When a (10-10) slab of Ga2Rh2Ge [#164] (7.2 Å thick layer) is calculated with HSE06, the WF is 4.59 eV.
We ran r2SCAN on the (110) surface of Hf2MoPd [Fm-3m] (6.9 Å film) and found that its WF is 4.28 eV.
When a (0 0 1) slab of Ga4NiCa [#51] (20.5 Å thick layer) is calculated with PBEsol, the WF is 3.28 eV.
We ran r²SCAN+SOC on a (1 0 0) slab of Au2Pd6Pt [#12] (8.3 Å thick layer) and found that its WF is 5.03 eV.
We ran PBEsol on the (110) surface of FePt2Zn [P4/mmm] (9.8 Å film) and found that its WF is 4.95 eV.
When a (10-10) slab of AlNi4Hf2Mg [#164] (7.1 Å thick layer) is calculated with r2SCAN, the WF is 3.91 eV.
We ran HSE12s on a (0 0 1) slab of WTi4 [#11] (20.7 Å thick layer) and found that its WF is 3.35 eV.
We ran TM on a (0 0 1) slab of In2Au8Ge [#71] (17.7 Å thick layer) and found that its WF is 4.50 eV.
We ran r²SCAN+SOC on the (10-10) surface of ScTiIr [P-62m] (3.8 Å film) and found that its WF is 2.97 eV.
We ran HSE06 on a neutral La vacancy (next to 4 S, 1 Se and 4 Te) in a sheet of ordered LaSe0.5S0.5Te2 (simulation box of 32 atoms) (remark: doubtful) and found that its WF is 5.45 eV.
We ran r2SCAN on Ga incorporated on the W sublattice in a sheet of WSeTe (12.5% Ga-doped) (remark: doubtful) and found that its WF is 5.16 eV.
When a (1 0 0) slab of SnPd5 [#12] (16.5 Å thick layer) is calculated with r²SCAN+SOC, the WF is 4.55 eV.